At the LAK on r2SCAN geometries level, 4H-SiC (P63mc) doped with gallium to 1.0×10²¹ cm⁻³ (2.08% of the silicon sites) (uncharged dopants in a regular array, each on a hexagonal site next to 4 carbon atoms, r2SCAN lattice as before doping, 3m symmetry at the dopant, SOC ignored) (remark: not checked against measurements; another form is close in energy, and other methods may prefer it) shows a dopant-induced shift of the lowest CBM sublevel of 0.055 eV, a spectral weight of the lowest level of the split conduction band edge of 88 %, an energy shift on doping of the second-lowest component of the split conduction band minimum of 0.249 eV and a spectral weight of the second-lowest level formed by splitting of the conduction band edge E_c of 11 %.

According to ωB97X-D3(BJ), gaseous ZrOI⁻ (singlet, anion of: iodooxozirconium) has a harmonic vibrational wavenumber (mode 1 of 3, in increasing order) of 124 cm-1, a harmonic vibrational wavenumber (mode 2 of 3, in increasing order) of 204 cm-1 and a harmonic vibrational wavenumber (mode 3 of 3, in increasing order) of 936 cm-1.

According to ωB97M-V//PBE0-D3(BJ), the gas-phase reaction PH2(NHtBu) → PH + tBuNH2 (remark: not checked against measurements) has a heat of reaction at 298 K (ΔH, negative if exothermic) of 212.8 kJ/mol, a Δ_rG (298 K, 1 bar) of 168 kJ/mol, a Δ_rG (500 K, 1 bar) of 137 kJ/mol and a Δ_rG (700 K, 1 bar) of 106 kJ/mol.

According to r2SCAN-D4//ωB97X-D3(BJ), the bimolecular oxidative-addition reaction between MoI4(g) and HCl(g) producing MoHClI4(g) (remark: the same calculation in ωB97M-V missed its lab check on activation energies) has an activation enthalpy at 298 K relative to the separated reactants on the singlet surface of 106.7 kJ/mol.

According to r2SCAN+rVV10, SiMe3(OEt) adsorbed on diamond(100)-(2×1), with one H on each dimer atom (not dissociated, surface concentration 0.99E14 cm-2) has a distortion energy of the surface on adsorption of 0.00 eV, an energy cost of distorting the adsorbate from its free geometry to its adsorbed geometry of 0.02 eV, an adsorbate-slab interaction energy, excluding deformation energies of -0.52 eV and a change in nonlocal dispersion energy on adsorption of -0.41 eV.

According to DD-PBE0, interstitial O in amorphous In-Zn oxide (In:Zn = 1:3) (at a site where it rests at charge 0 as a peroxide ion, with O bonded to Zn at 1.94 Å, Zn at 2.09 Å, In at 2.42 Å, and O bonded to Zn at 2.01 Å, In at 2.16 Å, Zn at 2.50 Å) (remark: a learned potential made the glass; not checked against measurements, and a related check on crystals missed; a single hole may be bound too weakly; one site in one model) has a correlation energy U of -0.49 eV.

At the DFT-HSE06 level, interstitial O in diamond cubic Si (Fd-3m) (in the lowest form on its migration path) (remark: the same calculation in r2SCAN missed its lab check) shows a relaxation volume ΔV_rel of the 0 charge state of 12.6 Å^3.

According to RPBE//rev-vdW-DF2, bond scission in SiI3N(CH3)2* to give N(CH3)2* and SiI3* on ZrSi2(021) with Si termination (axis convention c < a < b) (remark: not checked against measurements) has a ΔE_r (each adsorbed species calculated separately) of -1.05 eV.

At the r2SCAN with HSE06 band edges level, interstitial tungsten in corundum (alumina) (optimal growth conditions for doping, W at 0 eV on a chemical-potential scale where the pure element is 0) (remark: a lower state may be missing; an unsure finite-size correction; not checked against measurements) shows a charge-state +6 formation energy (E_F at the VB maximum) of -8.77 eV.

According to DFT-r2SCAN, an unsupported (111) film with a thickness of 1.15 nm, made of tantalum (Ta) (Im-3m) (thickness of 12 atomic planes) (remark: magnetic here, unlike the bulk, perhaps spuriously) has a relaxed interlayer spacing d_1,2 (layers numbered from the top) of 0.712 Å, a relaxed interlayer spacing d_2,3 (layers numbered from the top) of 0.787 Å and a relaxed interlayer spacing d_3,4 (layers numbered from the top) of 1.121 Å.

According to RPBE, P on the Al sublattice at the Σ7 (321)[-111] symmetric tilt GB of CsCl-ordered NiAl (solute coverage of one atom per 0.92 nm²) (remark: not checked against measurements) has a Rice-Wang strengthening energy per solute atom (positive = strengthening, negative = embrittling), solute in its most stable site on either fracture surface of -0.78 eV.

According to r2SCAN-D4//ωB97X-D3(BJ), the gas-phase dissociative ionization e⁻ + MoO2(Me-amd)2 → MoO(Me-amd)2 + O⁺ + 2 e⁻ (Me-amd: N,N'-dimethylacetamidinato) (remark: not checked against measurements) has a 0 K thermochemical limit for the reaction of 19.22 eV.

According to r2SCAN+rVV10//rev-vdW-DF2, the CH3C(C)NCHC + O → CH2C(C)NCHC + OH reaction with all species adsorbed on Ni(111) (remark: the same calculation in rev-vdW-DF2 missed its lab check) has an activation barrier with respect to the separately adsorbed reactants of 1.19 eV.

At the RPBE//rev-vdW-DF2 level, star-C4 adsorbed on Si-terminated tetragonal MoSi2(112) (star-C4: three bare carbon atoms around a fourth) (remark: the same calculation in rev-vdW-DF2 missed its lab check; the surface itself rearranges) shows a ΔE_form (ref. CH4(g) and H2(g)) of 9.01 eV.

At the r2SCAN+rVV10 level, CO on O-precovered Ru(0001) (quarter monolayer, hcp hollows, 2×2 periodicity) (not dissociated, surface concentration 0.99E14 cm-2) shows a distortion energy of the surface on adsorption of 0.11 eV, an energy cost of distorting the adsorbate from its free geometry to its adsorbed geometry of 0.03 eV, an adsorbate-slab interaction energy, excluding deformation energies of -2.33 eV, a change in nonlocal dispersion energy on adsorption of -0.18 eV, a ΔZPE_ads of 0.08 eV and a harmonic wavenumber of the highest-frequency adsorbate mode of 2028 cm-1.

According to ωB97M-V//ωB97X-D3(BJ), F⁺ fragment ion production via e⁻ + SiF2BrI → SiFBrI + F⁺ + 2e⁻ in the gas phase (remark: not checked against measurements) has a 0 K thermochemical limit for the reaction of 23.98 eV.